Simulation summary

## intermetallic TaNbMo8 (No. 65), under biaxial strain of +2% in the (001) plane, other dimensions fixed
HSE06 hybrid DFT results
energy relative to the unstrained structure: 22.93 meV atom⁻¹
average of the two in-plane principal stresses (tension taken as positive): 11.12 GPa

## Ni2Ge (P63/mmc), -1% biaxial strain in the (0001) plane
PET-OMat-S (machine-learned potential) results
energy relative to the unstrained structure: 2.944 meV atom⁻¹
average of the two in-plane principal stresses (tension taken as positive): -4.052 GPa

## Hg2Zn3SSe4 (No. 160), (11-20) in-plane biaxial strain of +1.2%
vdW-DF-C09 results
energy relative to the unstrained structure: 1.864 meV atom⁻¹
average of the two in-plane principal stresses (tension taken as positive): 1.062 GPa

## Cd4HgS4Te (No. 44), under biaxial strain of +2% in the (001) plane, other dimensions fixed
DFT-LDA results
energy relative to the unstrained structure: 8.040 meV atom⁻¹
average of the two in-plane principal stresses (tension taken as positive): 2.361 GPa

## Mn2B (manganese boride) (No. 140), under biaxial strain of +2% in the (100) plane, other dimensions fixed
MACE-MPA-0 (machine-learned potential) results
energy relative to the unstrained structure: 11.54 meV atom⁻¹
average of the two in-plane principal stresses (tension taken as positive): 9.984 GPa

## HfPt3S8 (P-3m1), +3% biaxial strain in the (0001) plane, other dimensions held
optB88-vdW results
energy relative to the unstrained structure: 23.88 meV atom⁻¹
average of the two in-plane principal stresses (tension taken as positive): 6.050 GPa

## Ti (No. 191), -2.4% [1-100] uniaxial strain
spline MEAM (force field) results
energy relative to the unstrained structure: 3.897 meV atom⁻¹
uniaxial stress (tension positive): -3.107 GPa

## MgHg3S2Te2 (No. 160), (0001) in-plane biaxial strain of +1%
HSE06 hybrid DFT results
energy relative to the unstrained structure: 1.501 meV atom⁻¹
average of the two in-plane principal stresses (tension taken as positive): 0.781 GPa

## HgZn3S2Se2 (No. 6), +1% [100] uniaxial strain
r2SCAN meta-GGA results
energy relative to the unstrained structure: 0.724 meV atom⁻¹
uniaxial stress (tension positive): 1.024 GPa

## delafossite AgInO2, [1-100] axis strained by +2.4%, remaining dimensions unchanged
r2SCAN meta-GGA results
energy relative to the unstrained structure: 4.641 meV atom⁻¹
uniaxial stress (tension positive): 4.119 GPa

## In3AlPAs3 (No. 160), +1.5% [1-100] uniaxial strain
r2SCAN meta-GGA results
energy relative to the unstrained structure: 1.641 meV atom⁻¹
uniaxial stress (tension positive): 1.337 GPa

## Se2S (No. 5), (010) in-plane biaxial strain of +1%
r²SCAN+rVV10 results
remark: doubtful: it relaxed to a cell whose proportions differ from the given one's by over 8%
energy relative to the unstrained structure: 0.988 meV atom⁻¹
average of the two in-plane principal stresses (tension taken as positive): 0.604 GPa

## orthorhombic CuTe, (001) in-plane biaxial strain of +4.5%
DFT-LDA results
remark: doubtful
energy relative to the unstrained structure: 21.05 meV atom⁻¹

## KRbMg3GeP4 (No. 3), -2.4% [001] uniaxial strain
DFT (PBEsol) results
energy relative to the unstrained structure: 1.350 meV atom⁻¹
uniaxial stress (tension positive): -0.756 GPa

## gurimite (Ba3V2O8), -1.5% [1-100] uniaxial strain
DFT (PBEsol) results
energy relative to the unstrained structure: 0.880 meV atom⁻¹
uniaxial stress (tension positive): -1.212 GPa

## CdHgSeTe (Pm), +1.6% uniaxial strain along [001], other dimensions held
N12 results
energy relative to the unstrained structure: 1.295 meV atom⁻¹
uniaxial stress (tension positive): 1.015 GPa

## CdIn2GeSbAs3 (Cm), +1.5% uniaxial strain along [010], other dimensions held
B3LYP+SOC results
energy relative to the unstrained structure: 1.724 meV atom⁻¹
uniaxial stress (tension positive): 1.207 GPa

## TiO2(B) (No. 12), [001] axis strained by +1.5%, remaining dimensions unchanged
rigid-ion Morse (force field) results
remark: doubtful: it relaxed to a cell whose proportions differ from the given one's by over 8%
energy relative to the unstrained structure: 1.259 meV atom⁻¹
uniaxial stress (tension positive): 1.986 GPa

## Y8Si5C (No. 82), (001) in-plane biaxial strain of +1.2%
PET-OMat-S (machine-learned potential) results
energy relative to the unstrained structure: 3.369 meV atom⁻¹
average of the two in-plane principal stresses (tension taken as positive): 1.887 GPa

## CsNO3 (Pmmn), -1% biaxial strain in the (100) plane
PET-MAD-S 1.6 (machine-learned potential) results
energy relative to the unstrained structure: 0.620 meV atom⁻¹
average of the two in-plane principal stresses (tension taken as positive): -0.579 GPa

## Sc5Co4Ni (P4/mmm), +2.4% uniaxial strain along [100], other dimensions held
HISS results
remark: doubtful
energy relative to the unstrained structure: 4.966 meV atom⁻¹
uniaxial stress (tension positive): 3.825 GPa

## RhAsSe (P213), +1.5% biaxial strain in the (111) plane, other dimensions held
PET-OMAD-S (machine-learned potential) results
energy relative to the unstrained structure: 7.446 meV atom⁻¹
average of the two in-plane principal stresses (tension taken as positive): 4.428 GPa

## GaAl3BAs5 (No. 160), under biaxial strain of -2.25% in the (0001) plane, other dimensions fixed
DFT (PBEsol) results
energy relative to the unstrained structure: 12.75 meV atom⁻¹
average of the two in-plane principal stresses (tension taken as positive): -4.537 GPa

## Ag2WS4 (silver tungsten sulfide) (No. 121), +1% [100] uniaxial strain
rVV10 results
energy relative to the unstrained structure: 0.460 meV atom⁻¹
uniaxial stress (tension positive): 0.592 GPa

## Pb2Sn2SeTe3 (No. 160), (0001) in-plane biaxial strain of +0.5%
MACE-MPA-0 (machine-learned potential) results
energy relative to the unstrained structure: 0.265 meV atom⁻¹
average of the two in-plane principal stresses (tension taken as positive): 0.258 GPa

## AgCNS (No. 58), under biaxial strain of +1.5% in the (001) plane, other dimensions fixed
DFT (PBEsol) results
energy relative to the unstrained structure: 0.759 meV atom⁻¹
average of the two in-plane principal stresses (tension taken as positive): 0.363 GPa

## intermetallic ErAuCu4 (No. 216), under biaxial strain of +2.4% in the (001) plane, other dimensions fixed
CHGNet 0.3.0 (machine-learned potential) results
energy relative to the unstrained structure: 12.81 meV atom⁻¹
average of the two in-plane principal stresses (tension taken as positive): 5.417 GPa

## TiTeSe2S2 (No. 2), (100) in-plane biaxial strain of +3.6%
DFT-LDA results
energy relative to the unstrained structure: 14.82 meV atom⁻¹
average of the two in-plane principal stresses (tension taken as positive): 2.704 GPa

## WMo2S2Se4 (No. 8), [010] axis strained by +2.4%, remaining dimensions unchanged
rVV10 results
energy relative to the unstrained structure: 6.198 meV atom⁻¹
uniaxial stress (tension positive): 3.927 GPa

## 4H-SnS2 (No. 186), shear strain of +1.8% between the [0001] and [1-100] directions
rVV10 results
energy relative to the unstrained structure: 0.242 meV atom⁻¹
shear stress σs: 0.179 GPa

## ZnCdSSe (No. 8), (001) in-plane biaxial strain of +1%
r2SCAN meta-GGA results
energy relative to the unstrained structure: 1.248 meV atom⁻¹
average of the two in-plane principal stresses (tension taken as positive): 0.825 GPa

## zinc blende MgSe, (001) in-plane biaxial strain of +3%
r²SCAN+D3(BJ) results
energy relative to the unstrained structure: 5.958 meV atom⁻¹
average of the two in-plane principal stresses (tension taken as positive): 1.177 GPa